rSCAN gives α-Ga (+1.2% biaxial strain in the (100) plane) an average DOS within approximately ±0.2 eV of the Fermi level of 0.196 states/eV per atom.
PBEsol predicts that MoSi2C3 (space group P63mc) has an E_f of 0.10 eV/atom.